| Crystal | Space group | System | Functional | Calculated largest spacing between adjacent energy levels near the Fermi level [eV] | Calculated HOMO-LUMO energy gap ΔE_HL [eV] |
|---|---|---|---|---|---|
| rhombohedral In2ScNaCl6 | R3, rhombohedral | In-site Hg (Hg_In) (site 2 of 2), on 1 of 8 sublattice sites | WC | 1.979 | 0.291 |